Calculated properties

Within DFT (r2SCAN), S on the N site adjacent to a Ga monovacancy in gallium nitride (charge -2, Cs symmetry, local vibrational mode: the 3rd highest of 4, in a phonon gap) is found to have an angle of the motion from the c axis (for the defect's S) of 90 degrees. Within HISS, a Si monovacancy adjacent to a H interstitial defect in zinc blende Si₀.₅Ge₀.₅ (an ordered alloy, net spin 0 μB at charge +1 and 1 μB at charge 0) (remark: the carrier changes its orbital on the way; such barriers missed their lab check, and real ones can be far lower) is found to have a classical capture barrier from the configuration-coordinate curves (hole capture at charge 0) of 0.01 eV. Cu on the Au site in purple plague (space group Fm3̄m, #225) was studied in DFT (r2SCAN) (remark: not checked against measurements), where its solution energy (against bulk Cu and bulk Au) equals 0.91 eV. Within LAK with a full core hole on r2SCAN geometries, an O atom (neighbours Ga at 1.84 Å (which has 4 O), Ga at 1.92 Å (5 O), Ga at 1.98 Å (6 O)) in a-InGaO (In:Ga = 1:2) (defect-free, quenched sample 4, 1 eV broadening, energy scale calibrated to ZnO's measured peak) (remark: not checked against measurements; a learned potential made the glass) is found to have a peak cross-section of the O K-edge absorption (1st of 3 peaks) of 1.26 Mb, a peak cross-section of the O K-edge absorption (2nd of 3 peaks) of 0.64 Mb and a peak cross-section of the O K-edge absorption (3rd of 3 peaks) of 0.43 Mb. A Cr interstitial defect in Nb₄N₃ (space group I4/mmm, #139) was studied in RPBE on r2SCAN geometries (remark: not checked against measurements), where its solution energy (against bulk Cr) equals 4.89 eV. gaseous TiCpBrCl2 was studied in ωB97X-D3(BJ), where its dipole moment equals 4.82 D. a bilayer of GaSe-type Ga2SSe (S-Ga-Ga-Se from the bottom) in AbbA CaaC stacking (sites lettered from the bottom, anions in capitals) was studied in DFT (LDA) (remark: not checked against measurements), where its valence band maximum relative to the vacuum above equals -5.611 eV and its conduction band minimum relative to the vacuum above equals -3.919 eV. the Ruddlesden–Popper (RP) compound Sr₅Zr₄O₁₃ (stress-free, space group Cmc21) was studied in DFT (PBEsol) (remark: not checked against measurements), where its lowest zone-center optical phonon (44-atom cell, no LO-TO splitting) equals 58 cm-1 and its highest zone-center optical phonon (44-atom cell, no LO-TO splitting) equals 772 cm-1. Within DFT (r2SCAN), B on Be's site next to interstitial H in wurtzite BeO (space group P63mc) (charge 0) (remark: such values missed their lab check, which had only other elements) is found to have an initial-state Be 1s binding-energy shift from the perfect crystal (mean over 2 atoms 1.8 Å from the defect's centre) of 0.73 eV, an initial-state Be 1s binding-energy shift from the perfect crystal (mean over 2 atoms 2.3 Å from the defect's centre) of 0.39 eV, an initial-state Be 1s binding-energy shift from the perfect crystal (one atom 2.7 Å from the defect's centre) of 0.20 eV, an initial-state Be 1s binding-energy shift from the perfect crystal (mean over 2 atoms 3.0 Å from the defect's centre) of 0.13 eV and an initial-state Be 1s binding-energy shift from the perfect crystal (mean over 2 atoms 3.8 Å from the defect's centre) of -0.49 eV. A surface Ti atom (bonded to 5 N, and to N of the adsorbate; 0.2 Å above the adsorbate-free surface's top heavy atom) beside the adsorbed product of the step SiH2(NHtBu)2 → SiH2(NHtBu)* + NHtBu* on clean (100) surface of TiN (coverage 0.86 per nm²) was studied in r2SCAN ΔSCF on r2SCAN+rVV10 geometries (remark: its lab check passed, but had no case like this; the program warned about the relaxation's electronic state; its calibration, in a metal, may not carry over; the product may have lower forms), where its core-level Ti 2p3/2 binding energy (from the Fermi level, calibrated to one measured line) equals 455.27 eV. Within r2SCAN+rVV10//rev-vdW-DF2, the reaction Al(CH3)* → Al* + CH3* on Al-terminated Al3Ti(110) precovered with 10.7 C per nm² (1.4 nm² cell) (remark: the same calculation in rev-vdW-DF2 missed its lab check on clean surfaces' barriers; the surface itself rearranges; the layer has a lower arrangement that the search missed; the saddle has no imaginary mode on a rigid slab; may include a further rebuilding of the surface) is found to have an activation barrier from the adsorbed reactant of 0.63 eV. An O atom (bonded to 1 In and 2 Ga; 3.62 Å from the defect) at an O vacancy (charge 0; the missing O was bonded to 1 In, 1 Ga and 1 Zn; nearest metals Ga at 1.7 Å, Zn at 1.7 Å, In at 2.9 Å, Ga at 3.1 Å and Ga at 3.2 Å) in amorphous In-Ga-Zn-O (In:Ga:Zn = 1:2:1) was studied in DFT (r2SCAN) (remark: such values missed their lab check; a learned potential made the glass; includes a lasting rearrangement of the glass), where its quadrupole coupling C_Q of ¹⁷O equals 5.06 MHz and its field-gradient asymmetry η equals 0.74.